Calculated properties

SrSnGe (P-3m1, No. 164) | r²SCAN+rVV10 | shear elastic modulus 29 GPa | elastic modulus (E) 72 GPa
W<sub>2</sub>B (ditungsten boride) (I4<sub>1</sub>/amd, No. 141) | r2SCAN meta-GGA | shear elastic modulus 193 GPa | elastic modulus (E) 487 GPa
Th<sub>2</sub>Fe<sub>3</sub>Pd<sub>15</sub> (P4/mmm, No. 123) | r2SCAN meta-GGA | shear elastic modulus 57 GPa | elastic modulus (E) 153 GPa
AlSi<sub>2</sub>C<sub>2</sub>N (P6<sub>3</sub>mc, No. 186) | r2SCAN meta-GGA | shear elastic modulus 170 GPa | elastic modulus (E) 405 GPa
MnFe3In4O12 (C2/c) | r²SCAN+U+rVV10 | shear elastic modulus 66 GPa | elastic modulus (E) 178 GPa
Mn<sub>3</sub>GeC (Pm-3m, No. 221) | r2SCAN meta-GGA | shear elastic modulus 62 GPa | elastic modulus (E) 153 GPa
Li<sub>3</sub>FeN<sub>2</sub> (lithium iron nitride) (P-4m2, No. 115) | r2SCAN meta-GGA | shear elastic modulus 78 GPa | elastic modulus (E) 188 GPa
Na<sub>2</sub>GeS<sub>3</sub> (Cmc2<sub>1</sub>, No. 36) | r2SCAN meta-GGA | shear elastic modulus 11 GPa | elastic modulus (E) 30 GPa